CF2 on Ge(111) terminated by one H atom per surface Ge atom, 0.80 intact molecules per nm² | r²SCAN+rVV10 (remark: at best metastable, as a reacted form is lower in r2SCAN+rVV10) | deformation energy of the surface 0.46 eV | deformation energy of the adsorbate 0.05 eV | interaction energy of the deformed adsorbate and surface -0.79 eV | nonlocal dispersion term of the adsorption energy -0.13 eV | zero-point energy change on adsorption 0.06 eV | highest harmonic wavenumber of the adsorbate 1160 cm-1
TaF5 adsorbed on Si(100)-(2×1), with one Cl on each dimer atom, coverage 0.85 per nm², intact | r²SCAN+rVV10 (remark: at best metastable, as a reacted form is lower in r2SCAN+rVV10) | deformation energy of the surface 0.19 eV | deformation energy of the adsorbate 0.20 eV | interaction energy of the deformed adsorbate and surface -0.73 eV | nonlocal dispersion term of the adsorption energy -0.28 eV | zero-point energy change on adsorption 0.02 eV | highest harmonic wavenumber of the adsorbate 728 cm-1
pyrrole adsorbed on bare monoclinic ZrO2(-111), coverage 0.75 per nm², intact | r²SCAN+rVV10 | deformation energy of the surface 0.27 eV | deformation energy of the adsorbate 0.09 eV | interaction energy of the deformed adsorbate and surface -1.64 eV | nonlocal dispersion term of the adsorption energy -0.43 eV